Calculated properties

Formula; Space group; Method; Heat of formation [eV/atom]; expt.
orthorhombic GaZn2PN4; Pmn21; r2SCAN+rVV10; -0.63; -
triclinic Nb8Ti7YC16; P-1; r2SCAN; -0.77; -
orthorhombic SnBrCl; Pnma; r2SCAN; -1.00; -
Ba8Cu8O19; P1; r2SCAN; -1.76; -
tetragonal HgNa2O2; I4/mmm; HSE06; -1.06; -
olivine-type Al2MgS4; -; r2SCAN+rVV10; -1.42; -
tetragonal InPS4; I-4; r2SCAN; -0.49; -
cubic AlSb; F-43m; r2SCAN+rVV10; -0.24; formation enthalpy = -50.4 kJ/mol (zincblende, 298.15 K)
orthorhombic ordered Sr0.125Ca0.875Sn2O5; Fmm2; HSE06; -1.98; -
trigonal Ga35CoN36; P3m1; r2SCANh; -0.64; -
tetragonal Cr3Si4; I4/mmm; PBEsol; -0.41; -
CuGeAsS; R3m; r2SCAN; -0.27; -
tetragonal Zn2PdMg; I4/mmm; r2SCAN; -0.44; -
rhombohedral Y2SiTe; R-3m; r2SCAN; -1.30; -
orthorhombic InGd3Si; Cmmm; r2SCAN; -0.63; -
triclinic WBi23Te24Se24; P1; r2SCAN+rVV10; -0.26; -
perovskite CaCsF3; -; r2SCAN+rVV10; -3.79; -
trigonal Zn2CaLiGe2; P-3m1; r2SCAN; -0.43; -
rhombohedral Ag3K3As2; R-3m; r2SCAN+rVV10; -0.42; -
Cs10As2S8ICl3; Cm; HSEsol; -1.29; -
rhombohedral ordered CdTe0.8S0.2; R3m; r2SCAN+rVV10; -0.54; -
rhombohedral In4Au8YCe3; R-3m; r2SCAN; -0.74; -
orthorhombic NbTiLiO5; Pnma; r2SCAN; -2.97; -
cubic ZnMo24W7; Fm-3m; r2SCAN; 0.02; -
monoclinic Ag2GeS3; Cc; r2SCAN+rVV10; -0.29; Ag2GeS3 (Cmc21): formation enthalpy = -198 kJ/mol (298 K, EMF)
rhombohedral Bi2GeS4; R-3m; r2SCAN+rVV10; -0.34; -
SrIr4B4; P42/n; r2SCAN; -0.53; -
triclinic Bi2AsS2; P-1; rev-vdW-DF2; -0.10; -
BiSiTe3; R-3; HSE06+D3; -0.20; -
TaNb2VSe8; R3m; r2SCAN+rVV10; -0.94; -
ScHf5N4; C2/m; r2SCAN+rVV10; -1.65; -
cubic Pd5AgSe8; F-43m; r2SCAN; -0.29; -